First-principles data

| crystal | symmetry | theory | remark | energy of mixing from Hf2PtSe3STe2 and Zr2PtSe3STe2 in the Cm structure [meV/atom] |
|---|---|---|---|---|
| HfZrPtSe3STe2 | Cm | BEEF-vdW | doubtful: the cell and its end members may not have kept one structure | -1.242 |